Calculated properties

Crystal, Symmetry, Case, Functional, Remark, Result
α-quartz SiO2, P3221, "interstitial Si, charge +1, spin 1/2, about C1 symmetry", DD-PBE0 on HSE06 geometries, the state is in doubt, total spin population on the O atoms 0.27 electrons; total spin population on the Si atoms 0.73 electrons
cubic Y2O3, Ia-3, "vacancy of O next to a vacancy of O, charge -1, spin 1/2, about C2 symmetry", HSE06, -, total spin population on the O atoms 0.29 electrons; total spin population on the Y atoms 0.71 electrons
wurtzite zinc monoxide, -, "vacant oxygen site paired with a vacant zinc site (Va_O–Va_Zn), +1 charge state, S = 1/2, symmetry close to C1", HSE06, -, total spin population on the O atoms 0.98 electrons; total spin population on the Zn atoms 0.02 electrons
monoclinic zirconium(IV) oxide, -, "titanium substitutional on zirconium (Ti_Zr), +1 charge state, S = 1/2, symmetry close to C1", PBEsol on HSE06 geometries, "a lower, rearranged state exists", total spin population on the O atoms 1.07 electrons; total spin population on the Ti atoms -0.03 electrons; total spin population on the Zr atoms -0.04 electrons
anatase titanium(IV) oxide, -, "vacant titanium site (Va_Ti), charge state 0, total spin 1, approximate point group C1", PBEsol on HSE06 geometries, the state is in doubt, total spin population on the O atoms 1.98 electrons; total spin population on the Ti atoms 0.02 electrons